Calculated properties

[HSE06-D3(BJ)//r2SCAN+rVV10 with a CCSD(T) cluster correction] β-phase Si3N4 (0001) surface functionalized with OH at 6.0 groups/nm² and NH at 6.0 groups/nm², etch step (*N)2(*NH)SiF + HCl(g) → (*N)2SiClF···*NH2 (HCl adding across the Si-N back bond (to *NH)), in-plane cell area of 1.50 nm² (remark: not checked against measurements; the surface is metastable, as it has a lower form): adsorption energy before reaction (negative if bound) = -0.35 eV
[HSE06-D3(BJ)//r2SCAN+rVV10 with a CCSD(T) cluster correction] OH-terminated α-cristobalite SiO2(101) with 4.9 OH nm⁻² as single silanols, reaction B-O-H* + GaMe3 → B-O-GaMe2* + CH4 (next cycle's ligand exchange; following O-H* + BCl3 → O-BCl2* + HCl and then O-BCl2* + H2O → O-BCl(OH)* + HCl and then O-BCl(OH)* + H2O → O-B(OH)2* + HCl; the grafted B is bonded to one O of the surface), simulation cell of area 1.63 nm² (remark: not checked against measurements): adsorption energy before reaction (negative if bound) = -0.88 eV, reaction energy (from the separated reactants to the separated products) = -1.21 eV, reaction energy (from the separated reactants to the adsorbed products, before desorption) = -1.40 eV, desorption energy of the gaseous product = 0.19 eV
[ωB97M-V//r2SCAN+rVV10] adsorbate-free zinc-blende ZnS(110) surface, etch step CHF3(g) → CHF2 (on 1 S) + F (on 1 Zn) (CHF3 breaking its C-F bond), cell area 1.22 nm² (remark: not checked against measurements): adsorption energy before reaction (negative if bound) = -0.35 eV, reaction energy (from the separated reactants to the product) = 0.42 eV
[r2SCAN+rVV10] AlN(000-1)-(2×2)-Al_ad, clean surface, reaction N2H4(g) → N2H3* + H* (dissociative adsorption; N2H3 goes to the Al adatom and H to the N rest atom) at an adatom and the nearest rest atom (bare Al and bare N), surface supercell of 1.00 nm² (remark: not checked against measurements): adsorption energy before reaction (negative if bound) = -2.25 eV, reaction energy (from the separated reactants to the product) = -3.15 eV